A two-dimensional structure of SnS (tin(II) sulfide) was studied in PBE+SOC, where its electron effective mass equals 0.21 electron masses.